Simulation summary

We ran PBE0 on Cs2AgBiCl6 double perovskite (space group Fm-3m) and found that its computed direct band gap is 4.60 eV.